First-principles data

[DFT-PBE] ilmenite-type MnSnO3 in R-3, neutral O interstitial, 40-atom cell: largest atomic spin magnetic moment = 4.445 μ_B
[DFT-PBEsol] FeSb₂, slab cut parallel to the (010) plane, about 13 Å thick (remark: doubtful): density of states N(E) averaged over approximately E_F ± 0.2 eV = 0.701 states/eV per atom
[DFT (LDA)] CrOCl, neutral vacancy on the Cr sublattice (VCr) in a sheet, 24-atom cell (remark: doubtful): work function = 6.41 eV
[DFT-PBE] monoclinic GeSiO₄ in C2, No. 5, (100) slab, 4.2 Å film: ionization energy = 8.16 eV
[optB88-vdW] TaTe4 in P4/mcc (remark: doubtful: it includes the strain energy of another functional's geometry): E_f = -0.12 eV per atom
[DFT-PBE] CsCl-type CoFe, (110) slab, 12.1 Å film: surface energy γ = 2.30 J/m^2
[DFT-PBE] rhombohedral InAlNSb in R3m, No. 160, (11-20) slab, 5.8 Å film (remark: doubtful): work function = 4.64 eV
[DFT-PBE] TiPtSi2 in Pm, neutral Pt vacancy (next to 2 Pt, 6 Si and 2 Ti), 32-atom cell: density of states N(E) averaged over approximately E_F ± 0.4 eV = 0.617 states/eV per atom